DFT results

monoclinic La₄CuP₄O (P2/m) by r2SCAN+rVV10 -> formation energy -1.75 eV/atom